Task: estimate the r²SCAN result for interstitial O in the near-interface region of the Al2O3/Ga-terminated GaAs(001) system (1.0 Å into the amorphous Al2O3 from interface 2, the lower cation-terminated (001) face of GaAs against Al2O3, bonded to 1 Al + 2 Ga at charge +2, bonded to 1 Al + 2 Ga at charge -2, Fermi level at the VBM of GaAs, against O2 molecules) (remark: one site in one model; includes a wider rearrangement of the stack; the defect moves or rebonds away from this site; not converged with the cell's size; not checked against measurements).
Answer: formation energy (q = 0) -1.95 eV

Q: What does r2SCAN+rVV10//rev-vdW-DF2 give for Ir(cyclo[CH2CHCHCHCHCH]) adsorbed on Ir(100) (remark: the same calculation in rev-vdW-DF2 missed its lab check)?
A: The reaction energy of formation from solid iridium, gaseous CH4 and gaseous H2 is 5.29 eV.

Task: estimate the RPBE//rev-vdW-DF2 result for adsorbed MoP(PF3)4 on β-phase Mo2N(001) with a mixed Mo–N termination (remark: the same calculation in rev-vdW-DF2 missed its lab check; a pose with a barely broken bond is lower; some starts fell apart, so it may be short-lived).
Answer: formation energy (reference phases: Mo(s), HF(g), PH3(g), H2(g)) -6.80 eV

Q: What does RPBE//rev-vdW-DF2 give for Pt(111) with adsorbed CH2NN (remark: the same calculation in rev-vdW-DF2 missed its lab check)?
A: The formation energy relative to CH4(g), NH3(g) and H2(g) is 3.91 eV.

Task: estimate the HISS result for near-interfacial O_i defect in an a-HfO2/a-Al2O3 stack (0.9 Å into the amorphous HfO2 from interface 1, bonded to 1 Hf + 1 O at charge +2, bonded to 2 Al + 1 Hf at charge -2, Fermi level at the VBM of amorphous HfO2, against O2 molecules) (remark: one site in one model; not converged with the cell's size; its depth differs with its charge; not checked against measurements).
Answer: formation energy (q = -1) 3.68 eV and formation energy (q = -2) 5.29 eV

Q: What does HSE06 give for interstitial O near the interface of Si4O5N2 on Si(001) (5.4 Å into the Si from interface 1, bonded to 2 Si at charge 0, Fermi level at the VBM of Si, against O2 molecules) (remark: one site in one model; not checked against measurements)?
A: The formation energy (q = 0) is -2.92 eV.

Q: What does r2SCAN+rVV10//rev-vdW-DF2 give for Rh(Me-amd)(CO) adsorbed on Si-terminated MnP-type RhSi(011) (axes b < a < c) precovered with 15.2 Si per nm² (1.58 nm² cell, Me-amd: N,N'-dimethylacetamidinate) (remark: the same calculation in rev-vdW-DF2 missed its lab check on clean surfaces; the surface itself rearranges; an adsorbed state may be short-lived)?
A: The E_form (ref. Rh(s), CH4(g), NH3(g), H2O(g), H2(g)) is 3.80 eV and the change in adsorption energy relative to the clean surface (positive = weaker binding) is -0.73 eV.

Task: estimate the optB86b-vdW on r2SCAN geometries result for a neutral iridium vacancy in IrAl (No. 221) (remark: not checked against measurements).
Answer: E_form vs. elemental bulk Ir 0.57 eV

Q: What does RPBE//rev-vdW-DF2 give for Hf(HN(CH3)2)(N(CH3)2)Cp(NH) adsorbed on Hf/N-terminated HfN(100) (remark: the same calculation in rev-vdW-DF2 missed its lab check; some starts fell apart, so it may be short-lived)?
A: The formation energy (reference phases: Hf(s), CH4(g), NH3(g), H2(g)) is 9.07 eV.

Task: estimate the r²SCAN result for a Ga vacancy near the interface of SiO2 on the polar faces of Al0.25Ga0.75N (0.8 Å into the Al0.25Ga0.75N from interface 1, the metal face, (0001), of Al0.25Ga0.75N against SiO2, at a site bonded to 3 N + 1 O, Fermi level at the VBM of Al0.25Ga0.75N, against α-Ga) (remark: one site in one model; includes a wider rearrangement of the stack; not checked against measurements).
Answer: formation energy (q = +2) 3.40 eV, formation energy (q = +1) 4.78 eV, formation energy (q = 0) 6.43 eV and formation energy (q = -2) 9.40 eV

Task: estimate the r²SCAN result for a near-interfacial O_i defect in the SiO2-on-4H-SiC(11-20) structure (0.6 Å into the amorphous SiO2 from interface 1, bonded to 2 Si at charge +2, bonded to 2 Si at charge -2, Fermi level at the VBM of 4H-SiC, against O2 molecules) (remark: one site in one model; its rebonding leaves an atom further out short of a bond; not converged with the cell's size; its depth differs with its charge; not checked against measurements).
Answer: formation energy (q = -2) 2.22 eV

Task: estimate the r²SCAN result for an O vacancy near the interface of amorphous SiO2 on β-Ga2O3(-201) (1.7 Å into the β-Ga2O3 from interface 2, at a site bonded to 3 Ga, Fermi level at the VBM of β-Ga2O3, against O2 molecules) (remark: one site in one model; a nearby site is lower; a lower state of another sort isn't counted; not converged with the cell's size; not checked against measurements).
Answer: formation energy (q = +2) -0.05 eV